DFT results

At the r²SCAN+U and HSE06 level, CuNiV4O12 (C2) shows an elastic constant (C46) of -8.1 GPa.
At the r²SCAN+rVV10 and r²SCAN level, the scandium indium telluride ScInTe3 (Cmc21) shows an elastic constant (C11) of 63.4 GPa, an elastic constant (C12) of 13.7 GPa, an elastic constant (C13) of 19.9 GPa, an elastic constant (C22) of 34.0 GPa, an elastic constant (C23) of 9.2 GPa and an elastic constant (C33) of 74.3 GPa.
According to r2SCAN, Cd1 Ge1 N2 (Pna21) has an elastic constant (C11) of 253 GPa, an elastic constant (C12) of 126 GPa, an elastic constant (C13) of 85.1 GPa, an elastic constant (C22) of 267 GPa, an elastic constant (C23) of 113 GPa and an elastic constant (C33) of 302 GPa.
According to r²SCAN+rVV10 and r²SCAN, the lanthanum aluminum sulfide La3AlS6 (Cmc21) has an elastic constant (C44) of 22.6 GPa, an elastic constant (C55) of 19.3 GPa and an elastic constant (C66) of 21.8 GPa.
At the r2SCAN level, Zn2TiON2 (Cmc21) shows an elastic constant (C11) of 185 GPa, an elastic constant (C12) of 82.8 GPa, an elastic constant (C13) of 91.4 GPa, an elastic constant (C22) of 196 GPa, an elastic constant (C23) of 111 GPa and an elastic constant (C33) of 258 GPa.
According to r²SCAN+rVV10 and r²SCAN, defect chalcopyrite CdIn2Te4 has an elastic constant (C16) of 0.2 GPa.
According to r²SCAN+U and HSE06, the potassium cobalt fluoride K3Co2F7 (C2) has an elastic constant (C44) of 26.6 GPa, an elastic constant (C55) of 23.5 GPa, an elastic constant (C66) of 21.4 GPa, an elastic constant (C15) of 5.0 GPa, an elastic constant (C25) of 0.4 GPa and an elastic constant (C35) of -7.2 GPa.
At the r2SCAN level, the calcium lanthanum tantalum nitride Ca2LaTaN4 (Pmn21) shows an elastic constant (C44) of 56.3 GPa, an elastic constant (C55) of 58.3 GPa and an elastic constant (C66) of 20.8 GPa.
At the r²SCAN+rVV10 and r²SCAN level, CuAu-I In0.5Al0.5As shows an elastic constant (C11) of 124 GPa, an elastic constant (C12) of 29.8 GPa, an elastic constant (C13) of 52.9 GPa, an elastic constant (C33) of 98.4 GPa, an elastic constant (C44) of 46.2 GPa and an elastic constant (C66) of 23.9 GPa.
According to r2SCAN, the silver scandium vanadium oxide AgScV2O7 (C2) has an elastic constant (C44) of 52.3 GPa, an elastic constant (C55) of 52.8 GPa, an elastic constant (C66) of 27.4 GPa, an elastic constant (C15) of -8.4 GPa, an elastic constant (C25) of 14.9 GPa and an elastic constant (C35) of 14.0 GPa.
According to r2SCAN, the mercury beryllium sulfide HgBeS2 (Pmn21) has an elastic constant (C44) of 41.2 GPa, an elastic constant (C55) of 43.9 GPa and an elastic constant (C66) of 18.5 GPa.
According to r²SCAN+rVV10 and r²SCAN, the zinc indium sulfide ZnIn2S4 (R3m) has an elastic constant (C11) of 110 GPa, an elastic constant (C12) of 48.6 GPa, an elastic constant (C13) of 28.7 GPa, an elastic constant (C33) of 64.5 GPa, an elastic constant (C44) of 12.5 GPa and an elastic constant (C14) of -3.6 GPa.
According to r²SCAN+rVV10 and r²SCAN, Ga2 Ge1 Te1 (I-42d) has an elastic constant (C11) of 86.5 GPa, an elastic constant (C12) of 40.6 GPa, an elastic constant (C13) of 39.5 GPa, an elastic constant (C33) of 89.0 GPa, an elastic constant (C44) of 42.7 GPa and an elastic constant (C66) of 42.9 GPa.
At the r2SCAN level, Cd1 Cu2 S2 Se2 Si1 (C2) shows an elastic constant (C44) of 39.6 GPa, an elastic constant (C55) of 24.7 GPa, an elastic constant (C66) of 39.8 GPa, an elastic constant (C15) of -12.6 GPa, an elastic constant (C25) of -1.2 GPa and an elastic constant (C35) of 6.8 GPa.
At the r2SCAN level, the lanthanum titanium niobium oxide LaTiNbO6 (C2) shows an elastic constant (C46) of -8.1 GPa.
At the r²SCAN+rVV10 and r²SCAN level, the strontium aluminum telluride SrAl2Te4 (I422) shows an elastic constant (C11) of 40.6 GPa, an elastic constant (C12) of 21.5 GPa, an elastic constant (C13) of 17.0 GPa, an elastic constant (C33) of 78.0 GPa, an elastic constant (C44) of 21.7 GPa and an elastic constant (C66) of 18.1 GPa.